Calculated properties

Q: What does r2SCAN+rVV10 give for the TiO<sub>2</sub>-terminated (001) surface of tetragonal SrTiO<sub>3</sub>, bare before adsorbing 7.4 HCl per nm² (1.21 nm^2 surface supercell) (remark: a rebuilt layer, which a real surface needn't reach; from a provisional projection)?
A: The initial mean ICOHP of the Sr–O back bonds that survive modification, for surface Sr that ends up lifted and bonded to 4 added Cl is -0.63 eV and the bond-averaged ICOHP after modification between a lifted surface Sr bound to 4 added Cl and the O neighbours to which it is still back-bonded is -0.43 eV.